Compound	Symmetry	System	Functional	Result
hexagonal ReSnS$_{4}$	P-6m2, #187	-	rVV10	density of states within about 0.2 eV of the Fermi energy 0.392 states/eV per atom
rhombohedral SbFeO$_{3}$	R3c, #161	no spin	PBEsol	density of states within about 0.2 eV of the Fermi energy 0.781 states/eV per atom
cubic SrZrO3	Pm-3m	-	PBE0@PBE	calculated band gap E$_{g}$ 5.9 eV
B2AsSb	P3m1	-1.6% biaxial strain in the (0001) plane	PW91	elastic strain energy 7.798 meV/atom; mean biaxial stress (tension positive) -4.806 GPa
orthorhombic zinc metastannate	Pnma, #62	-	PBEsol	energy relative to the C2/m phase 2.10 meV/atom
hexagonal potassium antimonide	P6$_{3}$/mmc, #194	-	rSCAN	electron band mass 0.15 m₀
monoclinic AlInN$_{2}$	Cm, #8	-1.5% uniaxial strain along [010]	PET-OMat-S (machine-learned potential)	elastic strain energy 2.051 meV/atom; uniaxial stress σ (positive in tension) -3.369 GPa
tetragonal ZnSnO$_{2}$	P4mm, #99	-	rVV10	enthalpy of formation -1.3 eV atom⁻¹